First-principles data

r2SCAN+SOC predicts that Y6Bi3TeSe2 (C2/m) has a volume per atom of 28.5 A^3/atom. PET-OMat-S (machine-learned potential) predicts that Mo4CP (I422) has a volume per atom of 13.1 A^3/atom. r2SCAN predicts that CsAu2As (cesium gold arsenide) (Cmcm) has a volume per atom of 33.5 A^3/atom. r2SCAN+D3(BJ) predicts that Ga2Al3O8 (C2/m) has a volume per atom of 9.6 A^3/atom.